tetragonal Ge₂Pt₅Rb (P4/mmm, #123) by DFT-PBEsol → net moment 0.00 μB per atom
rhombohedral LuS₁₆W₇ (R3m, #160) by HSE06+D3 → volume 17.3 Å³ per atom
orthorhombic Ca₅Ga₆O₁₄ (Cmc2₁, #36) by PBEsol-1/2 → excess of the least direct gap over the band gap in PBEsol-1/2 0.00 eV
Li2CdSiO4 (Pnma), neutral O vacancy, O-rich by DFT-r2SCAN → defect formation energy 5.23 eV
Bi4Cu3V2O14 (P-1), (001) surface by r2SCAN+U → ionization potential 6.35 eV
monoclinic FeGe₈Sn₂₃Te₃₂ (Cm, #8) by r2SCAN+rVV10 → energy of formation -0.19 eV per atom
hexagonal KPZn (112̄4) (P6₃/mmc, #194) by DFT-r2SCAN → ionization potential 3.64 eV
1T-zirconium disulfide (P3̄m1, #164) by DFT-r2SCAN → volume 24.0 Å³ per atom
TaPt3 (P63/mmc) by DFT-r2SCAN → energy of formation -0.74 eV per atom
tetragonal Mn₂Pt₉Ta (P4/mmm, #123) by DFT-r2SCAN → net moment 0.82 μB per atom
Pb8Sn7TaTe16 (Cm) by r2SCAN+rVV10 → density 7.45 g/cm³, energy above competing phases 87 meV/atom, cohesive energy 3.35 eV/atom, states at Fermi level 0.04 per eV per atom
rhombohedral Cr₇Nb₆ (0001) (R3̄m, #166) by DFT-r2SCAN → surface energy 2.52 J/m²
monoclinic AsN₉ (1 1 1) (P2₁/c, #14) by r2SCAN+rVV10 → surface energy 0.20 J/m²
Ta3Co5 (R-3m) by DFT-r2SCAN → density 13.13 g/cm³, energy above competing phases 65 meV/atom, cohesive energy 6.03 eV/atom, states at Fermi level 0.74 per eV per atom
L12 Ir₃Sc (1 1 0) by DFT-r2SCAN → surface energy 2.48 J/m²
celestine (SrSO4) (Pnma) by a learned potential, on slabs that it relaxed and DFT didn't → mean surface energy of the equilibrium shape, from slabs that a learned potential relaxed and DFT didn't 0.56 J/m², share of the equilibrium shape on its main form of face, from slabs that a learned potential relaxed and DFT didn't 45 %, flatness of the equilibrium shape, from slabs that a learned potential relaxed and DFT didn't 1.11, elongation of the equilibrium shape, from slabs that a learned potential relaxed and DFT didn't 1.07, sphericity of the equilibrium shape, from slabs that a learned potential relaxed and DFT didn't 0.891